DFT results

- LaScGe (space group No. 139), along: 0 0 1: r²SCAN theoretical tensile strength 5.6 GPa, ε at σ<sub>max</sub> in tension 12 %
- Mo<sub>2</sub>C (molybdenum hemicarbide) (space group No. 162), along: 0 0 1: r²SCAN theoretical tensile strength 49.4 GPa, ε at σ<sub>max</sub> in tension 36 %